Simulation summary

Crystal, Space group, System, Method, Remark, Result
Ti2Hf2GeSi7, C2, -, DFT (LDA), -, density of states within about 0.4 eV of the Fermi level 0.357 states/eV per atom
Sn2GeSi2, C2/m, -, DFT (r2SCAN), doubtful, density of states within about 0.4 eV of the Fermi level 0.113 states/eV per atom
MgYAu2 intermetallic, Fm-3m, "In-on-Au substitution, 1/16 substitution", DFT (r2SCAN), -, density of states within about 0.4 eV of the Fermi level 0.486 states/eV per atom
chromium titanium niobium nitride (CrTi2NbN4), P2/m, "Hf-on-Nb substitution, 1/4 substitution", r2SCAN+rVV10, -, density of states within about 0.4 eV of the Fermi level 0.374 states/eV per atom; spin polarisation near the Fermi level 1.28 %; net spin moment of the cell 9.022 μB; largest spin moment on one atom 2.331 μB